Simulation summary

Within r2SCAN-D4/SMD//B3LYP-D4, the oxidation by H2O2 in water of the Si-C bond of Si(OH)2F-CH2SiH3, a molecular model of SiC or SiCO (microsolvated by 3 additional H2O, c(etchant) = 1 mol/L, oxidation in multiple steps) (remark: this method missed its lab check) is found to have a Gibbs energy barrier at 25 °C (largest rise from the reactants or any minimum reached first) of 90.6 kJ/mol and a log10 of the Eyring rate per bond in s⁻¹ (25 °C, 1 mol/L of etchant) of -3.1. Within optB88-vdW//rev-vdW-DF2, the decomposition of Al(CH3)2* to Al(CH3)* + CH3* on the (110) face of CoAl terminated by both aluminum and cobalt and carrying 14.3 Al adatoms per square nanometer (lateral cell area: 0.91 nm²) (remark: the same calculation in rev-vdW-DF2 missed its lab check on clean surfaces' barriers; no saddle, as the path falls straight to the products) is found to have an energy of the proposed path's top above the separately adsorbed products of 0.92 eV. Within TASK, a near-interface Si vacancy in SiO2/Si0.75Ge0.25(001) with the Si0.75Ge0.25 strained to match Si (0.9 Å into Si0.75Ge0.25 from interface no. 1, site having 2 O and 2 Si atoms as bonding partners) (remark: one site in one model; the defect moves or rebonds away from this site; includes a wider rearrangement of the stack; its rebonding leaves an atom further out short of a bond; not converged with the cell's size; the same calculation in HSE06 missed its lab check) is found to have an effective correlation energy U (charge -1) of 0.72 eV. Within hybrid DFT (HSE06), Si at the B position complexed with the N vacancy (Si_B–V_N) in h-BN (at the measured lattice, charge +1, spin 1/2, about C2 symmetry, nucleus: N with 3 B at 1.41 to 1.45 Å, 1.41 Å from the atom with the most spin, mean of 2 alike) is found to have a net p spin on the atom (in its PAW sphere) of 0.019 electrons. Mg at the Ge position (Mg_Ge) in α-quartz GeO2 (P3121) (charge +2, spin 2, about C1 symmetry, nucleus: Mg with 5 O at 2.00 to 2.24 Å, part of the defect, 3.42 Å from the atom with the most spin) was studied in DD-PBE0 on HSE06 geometries (remark: a lower, rearranged state exists; the ground state is unsure), where its quadrupole coupling eQVzz/h of ²⁵Mg equals -12.1 MHz and its net spin on the atom (in its Voronoi cell) equals -0.007 electrons. O vacancy with added F near the amorphous HfO2/amorphous Al2O3 interface (0.1 Å deep in a-Al2O3, measured from interface 1) was studied in hybrid DFT (HSE06) (remark: one site in one model; the defect moves or rebonds away from this site; a lower structure may be missing; includes a wider rearrangement of the stack; not checked against measurements), where its binding energy (positive if bound) relative to a free F atom (Fermi level at the VBM of amorphous HfO2) equals 1.24 eV and its binding energy (positive if bound) relative to a free F atom (Fermi level at mid-gap of amorphous HfO2) equals 4.02 eV. N at the O position complexed with Y at the Ti position (N_O–Y_Ti) in anatase (TiO2) (charge +1, spin 1/2, about Cs symmetry, nucleus: Y with 5 O at 2.12 to 2.26 Å and 1 N at 2.42 Å, part of the defect, 2.42 Å from the atom with the most spin) was studied in hybrid DFT (HSE06) (remark: the isotropic part lacks core polarization), where its principal ⁸⁹Y hyperfine value (smallest in size) equals 3.21 MHz, its principal ⁸⁹Y hyperfine value (middle in size) equals 4.42 MHz and its principal ⁸⁹Y hyperfine value (largest in size) equals 5.28 MHz. the reactant complex of the gas-phase abstraction MoCl4 + GeH3 → MoCl3 + GeH3Cl (quartet) was studied in ωB97M-V//ωB97X-D3(BJ) (remark: not checked against measurements), where its enthalpy at 298 K relative to the separated reactants equals -46.9 kJ/mol. atomic hydrogen adsorbed on the Si-terminated (110) surface of Mo3Si with 3.0 preadsorbed CO per nm² (lateral cell area: 1.35 nm²) was studied in rev-vdW-DF2 (remark: this method missed its lab check on clean surfaces), where its formation energy (against H2(g)) equals -0.11 eV and its change in adsorption energy from the clean surface (positive if weaker) equals -0.02 eV. the cleavage of the Si-N bond in SiF3-NH2 (a Si3N4 model cluster) by aqueous F⁻ (3 extra explicit H2O, [etchant] = 1 M, associative pathway) was studied in DLPNO-CCSD(T)/CBS//B3LYP-D4 plus ωB97M-V/SMD solvation (remark: this method missed its lab check; the change with temperature is unreliable; ωB97M-V's Si-N barriers are far below those from measured etch rates), where its log10 of the Eyring rate per bond in s⁻¹ (80 °C, 1 mol/L of etchant) equals 6.0. Within ωB97X-V, the transition state of the gas-phase protolysis Ru(acac)2(CO)2 + HCl → Ru(acac)Cl(CO)2 + Hacac (singlet path; Hacac: acetylacetone (enol), acac: acetylacetonate) is found to have a Ru-O distance (breaking bond) of 2.17 Å, a Ru-O Mayer bond order (breaking bond) of 0.44, a H-Cl distance (breaking bond) of 1.78 Å, a H-Cl Mayer bond order (breaking bond) of 0.32, a Ru-Cl distance (forming bond) of 3.09 Å and a Ru-Cl Mayer bond order (forming bond) of 0.32. The band of the antisymmetric Hf-O stretch of O bonded to Hf and three La (mixed with the antisymmetric La-O stretch of O bonded to Hf and three La; one mode per cell) at the reacting site after the step O-H* + O-HfCl3* → (O)2HfCl2* + HCl (earlier: HfCl4 binds at O-H and loses Cl as HCl) on hydroxylated hexagonal La2O3(0001), with 10.0 OH per nm² (1.2 nm² cell) was studied in DFT-PBEsol (remark: not checked against measurements; one of several forms of this termination; the product may have lower forms; less sure, as it couples to atoms that were held; rough, from few k-points), where its infrared intensity (per cell, summed over both in-plane directions) equals 800 km/mol.